Ti₅AuN₄ [P6₃/mmc] by a learned potential, on slabs that it relaxed and DFT didn't => mean surface energy γ of the equilibrium morphology (slabs relaxed by ML force field, not by DFT) 2.39 J/m², surface area share of the dominant form in the equilibrium morphology (slabs relaxed by ML potential, not DFT) 31.1 %, flatness of the equilibrium crystal shape from slabs relaxed with a machine-learning potential rather than DFT 1.04, Wulff shape elongation (MLIP-relaxed slabs, no DFT relaxation) 1, Wulff particle sphericity Ψ (surface slabs relaxed by a machine-learning force field, not DFT) 0.95
FeCuO₃ [R-3] by a learned potential, on slabs that it relaxed and DFT didn't => mean surface energy γ of the equilibrium morphology (slabs relaxed by ML force field, not by DFT) 0.94 J/m², surface area share of the dominant form in the equilibrium morphology (slabs relaxed by ML potential, not DFT) 30 %, flatness of the equilibrium crystal shape from slabs relaxed with a machine-learning potential rather than DFT 1.37, Wulff shape elongation (MLIP-relaxed slabs, no DFT relaxation) 1, Wulff particle sphericity Ψ (surface slabs relaxed by a machine-learning force field, not DFT) 0.94
Cu2CdO4 [I41/a] by a learned potential, on slabs that it relaxed and DFT didn't => mean surface energy γ of the equilibrium morphology (slabs relaxed by ML force field, not by DFT) 1.52 J/m², surface area share of the dominant form in the equilibrium morphology (slabs relaxed by ML potential, not DFT) 19 %, flatness of the equilibrium crystal shape from slabs relaxed with a machine-learning potential rather than DFT 1, Wulff shape elongation (MLIP-relaxed slabs, no DFT relaxation) 1.16, Wulff particle sphericity Ψ (surface slabs relaxed by a machine-learning force field, not DFT) 0.963
AlNi₃O₆ [P2₁/m] by a learned potential, on slabs that it relaxed and DFT didn't => mean surface energy γ of the equilibrium morphology (slabs relaxed by ML force field, not by DFT) 1.167 J/m², surface area share of the dominant form in the equilibrium morphology (slabs relaxed by ML potential, not DFT) 48 %, flatness of the equilibrium crystal shape from slabs relaxed with a machine-learning potential rather than DFT 1.1, Wulff shape elongation (MLIP-relaxed slabs, no DFT relaxation) 1.09, Wulff particle sphericity Ψ (surface slabs relaxed by a machine-learning force field, not DFT) 0.88
ordered Hf₀.₂Zr₀.₈N [R-3m] by a learned potential, on slabs that it relaxed and DFT didn't => mean surface energy γ of the equilibrium morphology (slabs relaxed by ML force field, not by DFT) 2.47 J/m², surface area share of the dominant form in the equilibrium morphology (slabs relaxed by ML potential, not DFT) 31 %, flatness of the equilibrium crystal shape from slabs relaxed with a machine-learning potential rather than DFT 1, Wulff shape elongation (MLIP-relaxed slabs, no DFT relaxation) 1.2, Wulff particle sphericity Ψ (surface slabs relaxed by a machine-learning force field, not DFT) 0.93
Gd3InO6 [Ia-3] by a learned potential, on slabs that it relaxed and DFT didn't => mean surface energy γ of the equilibrium morphology (slabs relaxed by ML force field, not by DFT) 1.05 J/m², surface area share of the dominant form in the equilibrium morphology (slabs relaxed by ML potential, not DFT) 100 %, flatness of the equilibrium crystal shape from slabs relaxed with a machine-learning potential rather than DFT 1, Wulff shape elongation (MLIP-relaxed slabs, no DFT relaxation) 1, Wulff particle sphericity Ψ (surface slabs relaxed by a machine-learning force field, not DFT) 0.846
Bi₂O₂Te [I4/mmm] by a learned potential, on slabs that it relaxed and DFT didn't => mean surface energy γ of the equilibrium morphology (slabs relaxed by ML force field, not by DFT) 0.58 J/m², surface area share of the dominant form in the equilibrium morphology (slabs relaxed by ML potential, not DFT) 30 %, flatness of the equilibrium crystal shape from slabs relaxed with a machine-learning potential rather than DFT 1.1, Wulff shape elongation (MLIP-relaxed slabs, no DFT relaxation) 1, Wulff particle sphericity Ψ (surface slabs relaxed by a machine-learning force field, not DFT) 0.97
CaCd2ZnTe4 [I-4] by a learned potential, on slabs that it relaxed and DFT didn't => mean surface energy γ of the equilibrium morphology (slabs relaxed by ML force field, not by DFT) 0.39 J/m², surface area share of the dominant form in the equilibrium morphology (slabs relaxed by ML potential, not DFT) 66 %, flatness of the equilibrium crystal shape from slabs relaxed with a machine-learning potential rather than DFT 1, Wulff shape elongation (MLIP-relaxed slabs, no DFT relaxation) 1, Wulff particle sphericity Ψ (surface slabs relaxed by a machine-learning force field, not DFT) 0.91
Y8Si11 [Imm2] by a learned potential, on slabs that it relaxed and DFT didn't => mean surface energy γ of the equilibrium morphology (slabs relaxed by ML force field, not by DFT) 1.34 J/m², surface area share of the dominant form in the equilibrium morphology (slabs relaxed by ML potential, not DFT) 48 %, flatness of the equilibrium crystal shape from slabs relaxed with a machine-learning potential rather than DFT 1.09, Wulff shape elongation (MLIP-relaxed slabs, no DFT relaxation) 1.09, Wulff particle sphericity Ψ (surface slabs relaxed by a machine-learning force field, not DFT) 0.94
Hf₃ScN [Pmn2₁] by a learned potential, on slabs that it relaxed and DFT didn't => mean surface energy γ of the equilibrium morphology (slabs relaxed by ML force field, not by DFT) 2.08 J/m², surface area share of the dominant form in the equilibrium morphology (slabs relaxed by ML potential, not DFT) 38 %, flatness of the equilibrium crystal shape from slabs relaxed with a machine-learning potential rather than DFT 1.095, Wulff shape elongation (MLIP-relaxed slabs, no DFT relaxation) 1.05, Wulff particle sphericity Ψ (surface slabs relaxed by a machine-learning force field, not DFT) 0.96
NiC₈O₂N₆H₁₂S₂ [P2₁/c] by a learned potential, on slabs that it relaxed and DFT didn't => mean surface energy γ of the equilibrium morphology (slabs relaxed by ML force field, not by DFT) 0.20 J/m², surface area share of the dominant form in the equilibrium morphology (slabs relaxed by ML potential, not DFT) 37 %, flatness of the equilibrium crystal shape from slabs relaxed with a machine-learning potential rather than DFT 1.33, Wulff shape elongation (MLIP-relaxed slabs, no DFT relaxation) 1.03, Wulff particle sphericity Ψ (surface slabs relaxed by a machine-learning force field, not DFT) 0.89
FeCo4Al [C2/m] by a learned potential, on slabs that it relaxed and DFT didn't => mean surface energy γ of the equilibrium morphology (slabs relaxed by ML force field, not by DFT) 2.58 J/m², surface area share of the dominant form in the equilibrium morphology (slabs relaxed by ML potential, not DFT) 22 %, flatness of the equilibrium crystal shape from slabs relaxed with a machine-learning potential rather than DFT 1, Wulff shape elongation (MLIP-relaxed slabs, no DFT relaxation) 1.01, Wulff particle sphericity Ψ (surface slabs relaxed by a machine-learning force field, not DFT) 0.96
ordered ZnSn₀.₅Si₀.₅P₂ [I-4] by a learned potential, on slabs that it relaxed and DFT didn't => mean surface energy γ of the equilibrium morphology (slabs relaxed by ML force field, not by DFT) 1.09 J/m², surface area share of the dominant form in the equilibrium morphology (slabs relaxed by ML potential, not DFT) 33 %, flatness of the equilibrium crystal shape from slabs relaxed with a machine-learning potential rather than DFT 1, Wulff shape elongation (MLIP-relaxed slabs, no DFT relaxation) 1.05, Wulff particle sphericity Ψ (surface slabs relaxed by a machine-learning force field, not DFT) 0.96
Al₄Ta₂C₅ [R-3m] by a learned potential, on slabs that it relaxed and DFT didn't => mean surface energy γ of the equilibrium morphology (slabs relaxed by ML force field, not by DFT) 1.65 J/m², surface area share of the dominant form in the equilibrium morphology (slabs relaxed by ML potential, not DFT) 60 %, flatness of the equilibrium crystal shape from slabs relaxed with a machine-learning potential rather than DFT 1.5, Wulff shape elongation (MLIP-relaxed slabs, no DFT relaxation) 1, Wulff particle sphericity Ψ (surface slabs relaxed by a machine-learning force field, not DFT) 0.82
Cu₄TlSe₃ [P4/mmm] by a learned potential, on slabs that it relaxed and DFT didn't => mean surface energy γ of the equilibrium morphology (slabs relaxed by ML force field, not by DFT) 0.43 J/m², surface area share of the dominant form in the equilibrium morphology (slabs relaxed by ML potential, not DFT) 70 %, flatness of the equilibrium crystal shape from slabs relaxed with a machine-learning potential rather than DFT 1.457, Wulff shape elongation (MLIP-relaxed slabs, no DFT relaxation) 1, Wulff particle sphericity Ψ (surface slabs relaxed by a machine-learning force field, not DFT) 0.89
BaNi2In9 [P6/mmm], face: (0 0 1) by a learned potential, on slabs that it relaxed and DFT didn't => mean surface energy γ of the equilibrium morphology (slabs relaxed by ML force field, not by DFT) 0.69 J/m², surface area share of the dominant form in the equilibrium morphology (slabs relaxed by ML potential, not DFT) 42 %, flatness of the equilibrium crystal shape from slabs relaxed with a machine-learning potential rather than DFT 1, Wulff shape elongation (MLIP-relaxed slabs, no DFT relaxation) 1, Wulff particle sphericity Ψ (surface slabs relaxed by a machine-learning force field, not DFT) 0.96, proportion of the equilibrium habit covered by {001} faces, based on MLP-relaxed slabs without DFT re-relaxation 8.1 %
chalcopyrite CuBSe₂, face: (0 0 1) by a learned potential, on slabs that it relaxed and DFT didn't => mean surface energy γ of the equilibrium morphology (slabs relaxed by ML force field, not by DFT) 0.53 J/m², surface area share of the dominant form in the equilibrium morphology (slabs relaxed by ML potential, not DFT) 50 %, flatness of the equilibrium crystal shape from slabs relaxed with a machine-learning potential rather than DFT 1, Wulff shape elongation (MLIP-relaxed slabs, no DFT relaxation) 1.19, Wulff particle sphericity Ψ (surface slabs relaxed by a machine-learning force field, not DFT) 0.90, proportion of the equilibrium habit covered by {001} faces, based on MLP-relaxed slabs without DFT re-relaxation 0.00 %
ZrAs₂ [Pnma] by a learned potential, on slabs that it relaxed and DFT didn't => mean surface energy γ of the equilibrium morphology (slabs relaxed by ML force field, not by DFT) 1.39 J/m², surface area share of the dominant form in the equilibrium morphology (slabs relaxed by ML potential, not DFT) 22 %, flatness of the equilibrium crystal shape from slabs relaxed with a machine-learning potential rather than DFT 1.02, Wulff shape elongation (MLIP-relaxed slabs, no DFT relaxation) 1.05, Wulff particle sphericity Ψ (surface slabs relaxed by a machine-learning force field, not DFT) 0.96
TiNiSi-type CoMnSi by a learned potential, on slabs that it relaxed and DFT didn't => mean surface energy γ of the equilibrium morphology (slabs relaxed by ML force field, not by DFT) 2.30 J/m², surface area share of the dominant form in the equilibrium morphology (slabs relaxed by ML potential, not DFT) 29 %, flatness of the equilibrium crystal shape from slabs relaxed with a machine-learning potential rather than DFT 1.046, Wulff shape elongation (MLIP-relaxed slabs, no DFT relaxation) 1.08, Wulff particle sphericity Ψ (surface slabs relaxed by a machine-learning force field, not DFT) 0.97
La3GaO6 [Cmc21] by a learned potential, on slabs that it relaxed and DFT didn't => mean surface energy γ of the equilibrium morphology (slabs relaxed by ML force field, not by DFT) 1.18 J/m², surface area share of the dominant form in the equilibrium morphology (slabs relaxed by ML potential, not DFT) 46 %, flatness of the equilibrium crystal shape from slabs relaxed with a machine-learning potential rather than DFT 1.14, Wulff shape elongation (MLIP-relaxed slabs, no DFT relaxation) 1.139, Wulff particle sphericity Ψ (surface slabs relaxed by a machine-learning force field, not DFT) 0.92
RbBS₃ [P2₁/c] by a learned potential, on slabs that it relaxed and DFT didn't => mean surface energy γ of the equilibrium morphology (slabs relaxed by ML force field, not by DFT) 0.273 J/m², surface area share of the dominant form in the equilibrium morphology (slabs relaxed by ML potential, not DFT) 38 %, flatness of the equilibrium crystal shape from slabs relaxed with a machine-learning potential rather than DFT 1.02, Wulff shape elongation (MLIP-relaxed slabs, no DFT relaxation) 1.7, Wulff particle sphericity Ψ (surface slabs relaxed by a machine-learning force field, not DFT) 0.90
Tl2BiSbTe4 [P2/m] by a learned potential, on slabs that it relaxed and DFT didn't => mean surface energy γ of the equilibrium morphology (slabs relaxed by ML force field, not by DFT) 0.34 J/m², surface area share of the dominant form in the equilibrium morphology (slabs relaxed by ML potential, not DFT) 44 %, flatness of the equilibrium crystal shape from slabs relaxed with a machine-learning potential rather than DFT 1.12, Wulff shape elongation (MLIP-relaxed slabs, no DFT relaxation) 1.05, Wulff particle sphericity Ψ (surface slabs relaxed by a machine-learning force field, not DFT) 0.92
Ni₂B [I4/mcm] by a learned potential, on slabs that it relaxed and DFT didn't => mean surface energy γ of the equilibrium morphology (slabs relaxed by ML force field, not by DFT) 2.75 J/m², surface area share of the dominant form in the equilibrium morphology (slabs relaxed by ML potential, not DFT) 52.8 %, flatness of the equilibrium crystal shape from slabs relaxed with a machine-learning potential rather than DFT 1.01, Wulff shape elongation (MLIP-relaxed slabs, no DFT relaxation) 1, Wulff particle sphericity Ψ (surface slabs relaxed by a machine-learning force field, not DFT) 0.97
Sc3InN2 [P63/mmc], face: (0 0 1) by a learned potential, on slabs that it relaxed and DFT didn't => mean surface energy γ of the equilibrium morphology (slabs relaxed by ML force field, not by DFT) 1.75 J/m², surface area share of the dominant form in the equilibrium morphology (slabs relaxed by ML potential, not DFT) 42 %, flatness of the equilibrium crystal shape from slabs relaxed with a machine-learning potential rather than DFT 1, Wulff shape elongation (MLIP-relaxed slabs, no DFT relaxation) 1.26, Wulff particle sphericity Ψ (surface slabs relaxed by a machine-learning force field, not DFT) 0.92, proportion of the equilibrium habit covered by {001} faces, based on MLP-relaxed slabs without DFT re-relaxation 16 %